1. orthorhombic Ni2Co (space group Immm), neutral missing Ni atom, 27-atom supercell, Ni-rich conditions: MACE-MPA-0 (machine-learned potential) E_form 1.70 eV